DFT results

| Compound | Space group | System | Functional | Remark | Result |
|---|---|---|---|---|---|
| CH3CH(CH2)CH3* → CH3C(CH2)CH3* + H*, Al/Cu-terminated η2-CuAl(001), axes b < c < a | - | - | RPBE//rev-vdW-DF2 | not checked against measurements | ΔEr (each adsorbed species calculated separately) 0.48 eV |
| Zn4SeS3 | P-43m, no. 215 | palladium-for-zinc substitution (PdZn), ordered phase of the alloy | DD-RSH-CAM | less sure for a partly filled d or f shell | (1+/0) level relative to the valence band maximum 0.63 eV; (1+/0) level's depth below the conduction band minimum 3.08 eV; (0/1−) level relative to the valence band maximum 1.85 eV; (0/1−) level's depth below the conduction band minimum 1.85 eV; (1−/2−) level relative to the valence band maximum 3.38 eV; (1−/2−) level's depth below the conduction band minimum 0.33 eV |
| a-ZrO2 on a-Al2O3 | - | O atom (bonded to 2 Al at 1.73 to 1.76 Å with an angle of 115°; 3.3 Å from the defect's centre; 4.7 Å into the amorphous Al2O3 from the other interface) at an O vacancy (charge 0; 5.2 Å into the amorphous Al2O3 from the interface) in a stack | r2SCAN ΔSCF on HSE06 geometries | atoms' shifts narrowly missed their lab check; one small model of the interface; includes this model's interface dipole | ΔEB(O 1s) referenced to the average line position inside the a-ZrO2 layer without the defect 0.33 eV |
| α-cristobalite SiO2(101) with single silanols (one OH per surface Si) at 4.9 per nm² | - | reaction O-Sc(C5H5)2* + O3 → O-Sc(C5H5)(C5H5O3)* (oxidant's insertion; following O-H* + ScCp3 → O-Sc(C5H5)2* + CpH; the grafted Sc is bonded to one O and one OH of the surface), 1.63 nm² surface cell | transition-state theory on rev-vdW-DF2//r2SCAN+rVV10 | not checked against measurements; one determinant describes ozone poorly | decadic logarithm of the rate per available site in 1/s, from the gas phase over the barrier, at 1 Torr and 200 °C 4.8; decadic logarithm of the rate per available site in 1/s, from the gas phase over the barrier, at 1 Torr and 300 °C 4.1; decadic logarithm of the rate per available site in 1/s, from the gas phase over the barrier, at 1 Torr and 400 °C 3.7; base-10 logarithm of the rate constant (s⁻¹) at 100 °C, with the adsorbed state as the initial state 8.8; base-10 logarithm of the rate constant (s⁻¹) at 200 °C, with the adsorbed state as the initial state 9.4; base-10 logarithm of the rate constant (s⁻¹) at 300 °C, with the adsorbed state as the initial state 9.9 |
| interstitial H in amorphous In-W oxide (In:W = 14:1) | - | mean over sites | HISS + transition-state theory with r2SCAN prefactors | a learned potential made the glass; not checked against measurements; in r2SCAN it would probably ionise first at most sites | lg(k/s⁻¹) for the lowest-barrier H jump from metal to metal at 100 °C in charge state -1 -0.4; lg(k/s⁻¹) for the lowest-barrier H jump from metal to metal at 250 °C in charge state -1 3.5; lg(k/s⁻¹) for the lowest-barrier H jump from metal to metal at 400 °C in charge state -1 5.6 |
| amorphous In-Ga-Zn oxide (In:Ga:Zn = 3:2:1) | - | O atom (bonded to 2 In and 2 Ga; 3.70 Å from the defect) at interstitial H (charge -1; as H on metal; nearest metals In at 1.8 Å, In at 1.9 Å, Zn at 3.0 Å, In at 3.2 Å and Ga at 3.2 Å) | r2SCAN | not checked against measurements; a learned potential made the glass; usually not the lowest form at this charge; includes a lasting rearrangement of the glass; without the cell's charged background, about 0.2 eV higher per unit of positive charge; with the core hole its sign may differ | O 1s binding energy shift in the initial-state approximation, relative to the O mean in the pristine film 0.30 eV; initial-state ΔBE(O 1s) vs. the same atom without the defect -0.06 eV |
| wurtzite GaN | P6_3mc | Tc substitutional on Ga, charge 0, atom: N with 3 Ga at 1.94 to 1.95 Å and 1 Tc at 2.00 Å, 2.0 Å from the defect | r2SCAN | - | QTAIM atomic charge of N in the ground state -1.50 e; Δq_Bader(N) relative to the pristine bulk 0.11 e |
| gas-phase ligand exchange Ti(CH3)2Cp2 + AlCl3 → Ti(CH3)Cp2Cl + Al(CH3)Cl2 | - | - | PW6B95-D3(BJ)//ωB97X-D3(BJ) | not checked against measurements; the saddle lies below the separated products | 298 K activation enthalpy for the singlet channel measured from the separated-reactant asymptote -76.1 kJ mol⁻¹ |
| In-Ga-Zn oxide (amorphous, 3:1:1 metal atomic ratio) | - | O atom (neighbours Ga at 1.85 Å (which has 3 O), In at 2.15 Å (5 O), In at 2.32 Å (5 O), In at 2.34 Å (5 O); 2.86 Å from the defect) at an O vacancy holding one H (charge 0; as H on metal; the missing O was bonded to 2 In and 2 Zn; nearest metals Zn at 1.8 Å, In at 2.1 Å, Zn at 2.5 Å, In at 2.5 Å and Zn at 3.7 Å) | LAK on r2SCAN geometries | a learned potential made the glass; it may ionize in a larger cell; this form is never the stable one in HSE06 | integrated s spin density within the atom's PAW sphere 0.007 electrons; p-electron spin moment of the atom within its PAW sphere 0.045 electrons |
| monoclinic HfO2 | P21/c | Sc on Hf's site next to interstitial Li, charge +1, spin 1/2, about C1 symmetry, nucleus: Sc with 7 O at 2.04 to 2.27 Å and 1 Li at 2.43 Å, part of the defect, 2.19 Å from the atom with the most spin | PBEsol on HSE06 geometries | - | net unpaired spin inside the atomic Voronoi polyhedron -0.009 electrons |
| interstitial H near the interface of ZrO2/SiO2 on Si(001) | - | 1.4 Å into the amorphous ZrO2 from interface 3, the second interface of SiO2 with ZrO2, bonded to 1 O at charge +1, bonded to 2 Zr at charge -1 | TASK | one site in one model; one charge is only metastable; the H stays a proton, with its electrons on the stack's own atoms; the same calculation in HSE06 missed its lab check | thermodynamic transition level ε(+1/0) relative to the Si valence band maximum 1.09 eV |
| H3PO4-aided breaking of the Si-Si bond by H2O under aqueous conditions in silicon modeled as the cluster Si(SiH3)3-SiH3 | - | with 3 extra explicit water molecules and 1 M etchant, via an associative route | ωB97M-V/SMD//B3LYP-D4 | this method missed its lab check | Eel(reactant complex) − Eel(separated reactants) -29.9 kJ mol⁻¹; electronic energy of the first saddle point (Si–O bond making with 2 H transfers) relative to the separated-reactant asymptote 105.3 kJ mol⁻¹; electronic energy change from the separated reactants to the first intermediate (adduct) 101.4 kJ mol⁻¹; Eel(TS2, Si–Si breaking) − Eel(separated reactants) 124.2 kJ mol⁻¹; electronic energy of IM2 (bond cleaved, new group attached to the centre) with respect to the isolated reactants 112.3 kJ mol⁻¹; E(TS3) − E(separated reactants) for the step with 2 H transfers 117.6 kJ mol⁻¹ |
| HfSiO4 | I41/amd, no. 141 | tantalum in an interstitial position (Ta_{i}), growth conditions chosen to minimise the dopant's formation energy, Ta chemical potential -0.46 eV referenced to the element | r2SCAN with HSE06 band edges | a lower state may be missing; not checked against measurements | energy of formation for net charge +2 with the electron chemical potential at the VBM -0.62 eV; energy of formation for net charge +1 with the electron chemical potential at the VBM 4.07 eV; energy of formation for net charge 0 with the electron chemical potential at the VBM 9.23 eV; energy of formation for net charge -1 with the electron chemical potential at the VBM 14.50 eV; energy of formation for net charge -2 with the electron chemical potential at the VBM 20.65 eV; energy of formation for net charge -4 with the electron chemical potential at the VBM 33.13 eV |
| 4H-SiC (space group P6₃mc) with 1.56% of the C atoms replaced by Bi (7.6×10²⁰ cm⁻³) | - | neutral dopant superlattice, h site with 4 Si nearest neighbors, lattice fixed at the undoped r2SCAN value, 3m site | r2SCAN | the same calculation in HSE06 missed its lab check; another form is close in energy, and other methods may prefer it | change in the electron optical mass on including SOC (rigid bands of the undoped host filled with as many electrons) 0.0 % |
| AlN(0001) with 0.75 F per top-layer Al atom | - | C atom (bonded to H, N and C; C-N 1.35 Å, C-C 1.38 Å) of intact adsorbed pyridine, θ = 1.00 nm⁻² | r2SCAN on r2SCAN+rVV10 geometries | the slab has an unscreened polarization field; a bond of the surface opens | atoms-in-molecules (AIM) charge on C in the ground state 0.48 e; Bader charge of C with the core hole (hole charge included) -0.68 e; screening electrons gained by the adsorbate with the core hole (Bader count, which overstates charge transfer) 0.12 |
| P diffusion along the Σ3 (112)[1-10] symmetric tilt grain boundary in fcc Rh | - | - | PBEsol | the same calculation in r2SCAN missed its lab check | migration barrier of the P_Rh–V_Rh complex in the [1-10] direction 0.75 eV; migration barrier of the P_Rh–V_Rh complex in the [11-1] direction 1.01 eV; Em of the P interstitial/interstitialcy along [1-10] 1.27 eV; Em of the P interstitial/interstitialcy along [11-1] 3.18 eV |